Crystal & Symmetry & Theory & Remark & ΔE$_{f}$ [eV per atom] \\
\hline
hexagonal Pb$_{6}$SSe$_{4}$Te & P-6m2, hexagonal & LDA & doubtful: it includes the strain energy of another functional's geometry & -0.3 \\